Calculated properties

## NiIr₄ (No. 166), substitutional silver on the nickel site (Ag_Ni), 1/7 substitution
r2SCAN+rVV10 results
substitution energy: 1.02 eV

## rock salt tin(II) selenide (No. 225), substitutional lithium on the tin site (Li_Sn), 1/16 substitution
PBEsol results
remark: doubtful
substitution energy: -1.00 eV

## In₄Au₃ (No. 220), substitutional silver on the gold site (Ag_Au), 1/12 substitution
PET-OMAD-S (machine-learned potential) results
substitution energy: 0.47 eV

## Sn₂ZrHf₂Se₁₀ (No. 2), substitutional bromine on the selenium site (Br_Se) (next to 1 Hf and 2 Sn), 1/20 substitution
rVV10 results
substitution energy: -1.23 eV

## Mn₃Cs₂Te₄ (No. 72), substitutional bismuth on the tellurium site (Bi_Te), 1/16 substitution
r2SCAN+rVV10 results
remark: not the ground state; doubtful: it includes the strain energy of another functional's geometry
substitution energy: 1.97 eV

## Ga₃Co₂Sr (No. 63), substitutional iron on the cobalt site (Fe_Co), 1/8 substitution
r2SCAN+rVV10 results
remark: doubtful: it includes the strain energy of another functional's geometry
substitution energy: -0.54 eV

## Ru₂BiScO₆ (No. 146), substitutional hafnium on the scandium site (Hf_Sc), 1/4 substitution
r2SCAN results
remark: doubtful
substitution energy: 0.10 eV

## Sn₃HfS₅Se₃ (No. 8), substitutional iodine on the selenium site (I_Se) (site 2 of 3), 1/6 substitution
PBEsol results
substitution energy: -0.26 eV

## PdCoLa₂C (No. 123), substitutional silver on the palladium site (Ag_Pd), 1/6 substitution
LDA results
remark: doubtful: it includes the strain energy of another functional's geometry
substitution energy: 0.75 eV

## Al₅PAsSb₃ (No. 160), substitutional silicon on the aluminum site (Si_Al) (next to 3 P and 1 Sb), 1/20 substitution
PBEsol results
substitution energy: 1.58 eV

## NbSe₂ (niobium(IV) selenide) (No. 194), substitutional germanium on the niobium site (Ge_Nb) (site 1 of 2), 1/12 substitution
r2SCAN+D3(BJ) results
substitution energy: 3.05 eV

## RuLaBa₂O₆ (No. 2), substitutional yttrium on the barium site (Y_Ba), 1/6 substitution
r2SCAN+rVV10 results
remark: not the ground state; doubtful: it includes the strain energy of another functional's geometry
substitution energy: -0.65 eV

## Sn3Si5Ge8 (I-4), In substituting for Si (site 2 of 3), 1 in 10
HSE06 results
remark: doubtful: it includes the strain energy of another functional's geometry
substitution energy: 0.67 eV

## Sn₂Si₃C₂Ge₃ (No. 5), substitutional indium on the tin site (In_Sn), 1/6 substitution
LDA results
remark: doubtful: it includes the strain energy of another functional's geometry
substitution energy: 0.33 eV

## CaMgSn (P4/nmm), As substituting for Sn, 1 in 8
PBEsol results
substitution energy: -0.44 eV

## Sc₂AsTe (No. 166), substitutional selenium on the tellurium site (Se_Te), 1/7 substitution
r2SCAN+SOC results
remark: doubtful: it includes the strain energy of another functional's geometry
substitution energy: -0.84 eV